a MgZn2Te3(11-20) slab (space group P3m1, No. 156) (8.7 Å thick layer) was studied in PBEsol, where its mean distance to the closest neighbouring atom equals 2.619 Å, its vertical distance between the film's topmost and bottommost nuclei equals 7.359 Å and its shortest interatomic distance d_min equals 2.575 Å.